Crystal; Symmetry; System; Theory; κ_C/(κ_P + κ_C) at T = 300 K (phonon BTE, r2SCAN+U, mass substitution on one element) [%]; Ratio of four-phonon to total scattering for heat-transporting modes at T = 300 K in an r2SCAN+U BTE calculation with the mass of one atomic species altered [%]; κ-weighted median phonon MFP at 300 K with mass substitution on one element (Boltzmann transport, r2SCAN with Hubbard U) [nm]; a-axis lattice thermal conductivity at 300 K (BTE, r2SCAN+U, atomic mass of one element modified) [W m⁻¹ K⁻¹]; b-axis κ_L at 300 K (r2SCAN+U, phonon BTE, one element's mass altered) [W m⁻¹ K⁻¹]; c-axis lattice thermal conductivity at 300 K from the Boltzmann transport equation in r2SCAN+U with the atomic mass of one element modified [W m⁻¹ K⁻¹]
GaO₄V; Cmcm, No. 63; temperature: 300, mass of: Ga, mass: 52.0; Boltzmann equation in r2SCAN+U, with Ga's mass set to 52; 2.74; 3.7; 46.3; 16.45; 12.57; 11.73
IKNiO₆; P312, No. 149; temperature: 300, mass of: K, mass: 85.5; Boltzmann equation in r2SCAN+U, with K's mass set to 85.5; 1.00; 11.0; 18.1; 11.56; 11.56; 1.40
Mg₃O₈V₂; Cmce, No. 64; temperature: 300, mass of: Mg, mass: 137.0; Boltzmann equation in r2SCAN+U+rVV10, with Mg's mass set to 137; 4.52; 4.2; 93.9; 6.82; 6.02; 7.10
O₁₂TeW₃; P1, No. 1; temperature: 300, mass of: O, mass: 48.0; Boltzmann equation in r2SCAN+U, with O's mass set to 48; 7.03; 5.2; 15.7; 6.07; 6.77; 5.71
Mo₃O₈Zn₂; P6₃mc, No. 186; temperature: 300, mass of: Mo, mass: 183.8; Boltzmann equation in r2SCAN+U, with Mo's mass set to 183.8; 2.76; 4.3; 75.2; 11.60; 11.60; 6.54
Ag₂CaO₄; I4₁/a, No. 88; temperature: 300, mass of: Ca, mass: 200.6; Boltzmann equation in r2SCAN+U, with Ca's mass set to 200.6; 2.87; 4.7; 78.1; 7.76; 7.76; 8.63